Calculated properties

1. amorphous InGaZnO4 (cooled at 270 K/ps), Zn atom (bonded to 4 O; 3.92 Å from the defect) at interstitial H (charge -1; as H on metal; nearest metals Zn at 1.6 Å, In at 1.9 Å, Zn at 2.9 Å, In at 3.1 Å and Ga at 3.2 Å): HSE06 on r²SCAN geometries (remark: such values missed their lab check; a learned potential made the glass; usually not the lowest form at this charge) ⁶⁷Zn NMR quadrupolar coupling parameter C_Q 25.2 MHz